## AlN [F-43m], Zn substituting for Al, 1 in 27
r²SCAN results
energy of substitution: 4.79 eV

## HgZn3O4 [Pmn2_1, #31], nitrogen dopant on an oxygen site (site 2 of 3), substituted fraction x = 1/16
HSE06 results
remark: doubtful: it includes the strain energy of another functional's geometry
energy of substitution: 4.67 eV

## CrWN2 [Cm], Nb substituting for W, 1 in 8
PBEsol results
energy of substitution: -1.98 eV

## purple plague (AuAl2) [Fm-3m, #225], zinc dopant on an aluminum site, substituted fraction x = 1/16
SCAN results
remark: doubtful: it includes the strain energy of another functional's geometry
energy of substitution: 0.74 eV

## pyrite-type PbO2 [Pa-3], Sb substituting for Pb, 1 in 8
r²SCAN results
remark: doubtful
energy of substitution: -2.48 eV

## AsSBr [P2_1/m, #11], silicon dopant on an arsenic site, substituted fraction x = 1/8
r²SCAN+D3(BJ)-ATM results
energy of substitution: -0.12 eV

## ScTiNi4Al2 [P4/mmm, #123], silicon dopant on an aluminum site (14-fold site), substituted fraction x = 1/8
BEEF-vdW results
remark: doubtful: it includes the strain energy of another functional's geometry
energy of substitution: 0.05 eV

## Hf3ZrN2 [P-3m1], Mo substituting for Zr, 1 in 6
PET-OMat-S (machine-learned potential) results
energy of substitution: 1.32 eV

## Y8CN3 [R-3m, #166], hafnium dopant on an yttrium site (next to 3 N), substituted fraction x = 1/32
r²SCAN+SOC results
energy of substitution: 0.47 eV

## Ca9Sn3O2 [P-3m1, #164], magnesium dopant on a calcium site (14-fold site), substituted fraction x = 1/18
PBEsol results
energy of substitution: 1.14 eV

## Au2Cu [I4/mmm, #139], mercury dopant on a gold site, substituted fraction x = 1/18
r²SCAN+SOC results
remark: doubtful: it includes the strain energy of another functional's geometry
energy of substitution: 0.25 eV

## CuTiGe [I4/mmm], Bi substituting for Ge, 1 in 18
LDA results
remark: doubtful: it includes the strain energy of another functional's geometry
energy of substitution: 1.92 eV

## Y2CrFe [R3m, #160], nickel dopant on a chromium site, substituted fraction x = 1/7
MACE-MPA-0 (machine-learned potential) results
energy of substitution: -1.07 eV

## Cs2GeSe4 [C2/m, #12], rubidium dopant on a cesium site (site 2 of 2), substituted fraction x = 1/12
GAM results
remark: doubtful: it includes the strain energy of another functional's geometry
energy of substitution: 0.19 eV

## MgInSiN3 [Cc, #9], germanium dopant on a silicon site, substituted fraction x = 1/8
HSE06 results
remark: doubtful: it includes the strain energy of another functional's geometry
energy of substitution: 2.53 eV

## Ni3CuAl4 [Pmmm, #47], zinc dopant on an aluminum site (next to 8 Ni), substituted fraction x = 1/16
LDA results
remark: doubtful: it includes the strain energy of another functional's geometry
energy of substitution: 0.65 eV